First-principles data

PET-OMAD-S (machine-learned potential) gives Cu4In3LaO8 (R-3m, #166) (remark: doubtful: the cell and its end members may not have kept one structure) an energy of mixing from LaCuO2 and InCuO2 in the R-3m structure of 46.51 meV/atom.